Calculated properties

YFeScCrN4 in Cmmm | DFT (r2SCAN) | magnitude of the spin polarisation P at the Fermi energy: 70 %
KBa3Ni2Sb2O12 in R3m | DFT (r2SCAN) | magnitude of the spin polarisation P at the Fermi energy: 0.00 %
Mn2GeSe5 in P-3 | r²SCAN+rVV10 | magnitude of the spin polarisation P at the Fermi energy: 100 % | ferromagnetic stabilization energy relative to the lowest competing magnetic order: 6 meV per magnetic atom
NaGaCr2O4 in P3m1 | r²SCAN+U (remark: the magnetic order is undecided) | magnitude of the spin polarisation P at the Fermi energy: 19 % | ferromagnetic stabilization energy relative to the lowest competing magnetic order: -24 meV per magnetic atom